Simulation summary

We ran MS0 on the (100) surface of AuAg2 in Immm (10.0 Å film) and found that its work function is 4.48 eV.
When the (10-10) surface of Y2Pt3Cu in P63/mmc (9.4 Å film) is calculated with optB88-vdW, the work function is 3.72 eV.
When a (100) thin film of Sc2Co2Zn (≈10-Å-thick layer, indices in the ordered crystal's lattice basis) is calculated with r2SCAN meta-GGA, the work function is 3.89 eV.
We ran r2SCAN meta-GGA on MnPt7Ge2(100) in No. 139 (3.9 Å thick) and found that its work function is 4.95 eV.
When ScPdGa(10-10) in No. 189 (12.6 Å thick) is calculated with r2SCAN meta-GGA, the work function is 3.78 eV.
When TaNb2Si2(100) in No. 127 (13.4 Å thick) is calculated with r2SCAN+SOC, the work function is 4.28 eV.
When ordered Hf0.5Ti0.5B2(100) in No. 119 (8.0 Å thick) is calculated with SCAN+rVV10, the work function is 4.72 eV.
When the (10-10) surface of ScRu3Sn2 in P-3m1 (3.9 Å film) is calculated with BEEF-vdW, the work function is 3.36 eV.
We ran r2SCAN meta-GGA on V3W3Ge2(10-10) in No. 155 (7.9 Å thick) and found that its work function is 4.24 eV.
We ran HSE03 on RuNiCu2(11-20) in No. 160 (6.4 Å thick) (remark: doubtful: the cells may be in different spin or electronic states, so their differences needn't come from the stated change) and found that its work function is 4.36 eV.
We ran rSCAN on P substituting for Te in a sheet of InGeTe3 (16.7% P) (remark: doubtful) and found that its work function is 5.56 eV.
When the (100) surface of Hf2Mo3Si4 in P21/c (12.5 Å film) is calculated with HISS, the work function is 4.61 eV.
When the (010) surface of TiCo6Al5 in Cmmm (6.0 Å film) is calculated with r2SCAN meta-GGA, the work function is 4.90 eV.
We ran DFT (PBEsol) on Al4Si(100) in No. 87 (12.5 Å thick) and found that its work function is 4.20 eV.
When the (101) surface of VW2Cr3 in P4/mmm (11.2 Å film) is calculated with HSE06 hybrid DFT, the work function is 3.92 eV.
When ZrTi2In5(100) in No. 139 (10.6 Å thick) is calculated with r2SCAN meta-GGA, the work function is 4.14 eV.